Computed values

Crystal & Symmetry & Functional & Formation energy [eV/atom] \\
\hline
ZnNi$_{6}$W & P4/mmm, No. 123 & r2SCAN meta-GGA & -0.1 \\